{"compound": "Cd₂OS", "space_group": "No. 156", "system": "neutral O vacancy defect (Vac_O), 36-atom cell, from the pure elements", "method": "HSE", "remark": "doubtful: it includes the strain energy of another functional's geometry", "defect formation enthalpy ΔHf [eV]": 2.48}
{"compound": "Ca₃In₂Mg₂", "space_group": "No. 71", "method": "r²SCAN", "atomic volume [A^3/atom]": 29.0}
{"compound": "S₄TaZr", "space_group": "No. 10", "system": "neutral S vacancy defect (Vac_S) (next to 1 Ta and 2 Zr), 24-atom cell, from the pure elements", "method": "LDA", "remark": "doubtful: it includes the strain energy of another functional's geometry", "defect formation enthalpy ΔHf [eV]": 3.66}
{"compound": "CaGaSiZn₂", "space_group": "No. 119", "system": "(100) surface plane, 6.0 Å film", "method": "HSEsol", "calculated electronic band gap [eV]": 0.00}
{"compound": "Pt2NiCu3", "space_group": "C2/m", "system": "(100) surface, 3.9 Å film", "method": "HSE", "remark": "doubtful: it includes the strain energy of another functional's geometry", "surface energy γ [J m-2]": 1.91}
{"compound": "2H-copper(I) aluminate", "space_group": "No. 194", "system": "Pb atom occupying an Al lattice site (Pb_Al), 12.5% Pb", "method": "SOGGA", "remark": "doubtful", "total spin moment ms of the cell [μB]": 0.127, "highest spin magnetic moment among all atomic sites [μB]": 0.028}
{"compound": "Co₃CuNb₂", "space_group": "No. 40", "system": "(010) surface plane, 8.2 Å film", "method": "GGA-PBEsol", "vacuum work function [eV]": 4.32}
{"compound": "Cd₄MgTe₇Zn₂", "space_group": "No. 44", "system": "neutral interstitial Te (Teᵢ), 28-atom cell, from the pure elements", "method": "r²SCAN", "defect formation enthalpy ΔHf [eV]": 1.88}
{"compound": "HgGaSbTe", "space_group": "R3m", "system": "(11-20) surface, 4.4 Å film", "method": "r2SCAN+D3(BJ)", "electron affinity (EA) [eV]": 3.82}
{"compound": "InS₃Si", "space_group": "No. 162", "system": "two-dimensional crystal, 2 layers", "method": "HSE06+D3", "ionization potential (IP) [eV]": 6.88}
{"compound": "InMnPd₆", "space_group": "No. 123", "system": "neutral Mn vacancy defect (Vac_Mn), 32-atom cell", "method": "r²SCAN", "density of states within about 0.4 eV of the Fermi energy [states/eV per atom]": 0.803, "near-EF spin polarization [%]": -10.01, "total spin moment ms of the cell [μB]": 15.63, "highest spin magnetic moment among all atomic sites [μB]": 4.242}
{"compound": "CoGeSc₂Si", "space_group": "No. 12", "method": "GGA-PBEsol", "density of states within about 0.4 eV of the Fermi energy [states/eV per atom]": 0.652, "shear modulus (VRH average) [GPa]": 79.96, "polycrystalline Young's modulus (Hill) [GPa]": 197.5, "highest Γ-point phonon frequency of the simulation cell [1/cm]": 418.0, "VRH Poisson's ratio": 0.235, "longitudinal acoustic velocity (polycrystalline average) [km/s]": 6.673}